Compound	Symmetry	Theory	Result
tetragonal Ag2CuIn2	No. 107	DFT-HSE06	mean atomic volume 19 Å³/atom
Pb3Zn2Te5	R-3m	PET-OMat-S (machine-learned potential)	Voigt–Reuss–Hill shear modulus 7.07 GPa; VRH-averaged elastic modulus E 20.06 GPa; C11 49.09 GPa; C12 39.26 GPa; C13 30.38 GPa; C33 68.06 GPa
orthorhombic Mg3SSeTe	No. 44	BLYP+D3(BJ)	bulk elastic modulus 49 GPa
tetragonal Hg2Mg5S7	No. 119	DFT-HSE06	softest optical mode frequency at q = 0 (negative if unstable) 25.73 1/cm